DFT results

RPBE run on fluorine at the [1-10] tilt Σ11 (332) symmetric coincidence-site-lattice grain boundary in FCC Cu, 1.20 nm² per solute atom (remark: the same calculation in r2SCAN missed its lab check) finished: ΔE_seg for the most stable segregation site, bulk Cu substitutional reference (negative = attractive) = -0.71 eV